Simulation summary

When a 3-layer stack of MoSe2 in AbA BcB AbA stacking (sites lettered from the bottom, anions in capitals) is calculated with optB86b-vdW (remark: not checked against measurements), the in-plane lattice constant held at the single-layer value is 3.291 Å, the interlayer binding energy per interface is 24.95 meV Å⁻², the potential step ΔV (upper minus lower vacuum) is 0.0 mV and the out-of-plane 2D polarization (positive upward) is 0.000 pC/m.

We ran optB86b-vdW on a 4-layer stack of H-MoTe2 in AbA CaC AbA BaB stacking (atomic planes listed from the bottom, A/B/C for anions and a/b/c for cations) (remark: not checked against measurements) and found that its in-plane lattice constant held at the single-layer value is 3.518 Å, its interlayer binding energy per interface is 25.29 meV Å⁻², its potential step ΔV (upper minus lower vacuum) is -0.3 mV and its out-of-plane 2D polarization (positive upward) is -0.003 pC/m.